Computed values

According to LAK, W₃Cr in Pm3̄n, no. 223 has a formation energy per atom of 0.3 eV per atom.